Cs1 F1 Mg1 Te1 [P4̄2m] by r2SCAN+rVV10 → enthalpy of formation -2.0 eV/atom
B2 Mn5 Si1 [I4/mcm] by DFT-r2SCAN → enthalpy of formation -0.3 eV/atom